Computed values

We ran r²SCAN+rVV10 on Ni-site Zn (Zn_Ni) in NiRu2Sc3 (space group P4/mmm, tetragonal) (1 in 4) and found that its substitution energy is 0.19 eV. When Zn-site Cd (Cd_Zn) (site 1 of 3) in InPt3Sr2Zn4 (space group C222, orthorhombic) (1 in 12) is calculated with HSE, the substitution energy is 0.38 eV. We ran r²SCAN on La-site Ra (Ra_La) (6-fold site) in AgLa3O6 (space group P2/m, monoclinic) (1 in 12) and found that its substitution energy is 5.29 eV. We ran rMS-RPBEl on Y-site La (La_Y) (14-fold site) in Pt3RuY4 (space group P4/mmm, tetragonal) (1 in 16) (remark: doubtful: it includes the strain energy of another functional's geometry) and found that its substitution energy is 0.48 eV. When In-site Hg (Hg_In) in AuBiInNi3 (space group P3m1, trigonal) (1 in 6) is calculated with r²SCAN, the substitution energy is 0.68 eV. We ran r²SCAN+rVV10 on Al substituting for Mg (next to 3 Ir and 5 Rh) in Mg4IrRh3 (space group R-3m) (1 in 16) (remark: doubtful: it includes the strain energy of another functional's geometry) and found that its substitution energy is -1.82 eV. We ran GGA-PBEsol on N-site O (O_N) (site 6 of 6) in GaIn3N6Sc2 (space group Cm, monoclinic) (1 in 24) and found that its substitution energy is -2.20 eV. We ran r²SCAN+SOC on Ti-site vanadium in NiAs-type titanium monosulfide (1 in 18) and found that its substitution energy is 1.19 eV. When Zn-site Ag (Ag_Zn) in Au2Ba3P4Zn2 (space group P-3m1, trigonal) (1 in 8) is calculated with OFR2 (remark: doubtful: it includes the strain energy of another functional's geometry), the substitution energy is 0.33 eV. When Sn substituting for Sb in SrCa8Sb6 (space group R-3) (1 in 12) is calculated with GGA-PBEsol, the substitution energy is 1.45 eV. We ran r²SCAN on S-site P (P_S) (site 2 of 6) in Cd5Pb3S6Te2 (space group Cm, monoclinic) (1 in 12) and found that its substitution energy is 2.19 eV. When Y-site Sr (Sr_Y) in beta-yttrium disilicate (space group C2/m, monoclinic) (1 in 6) is calculated with BEEF-vdW, the substitution energy is 3.88 eV.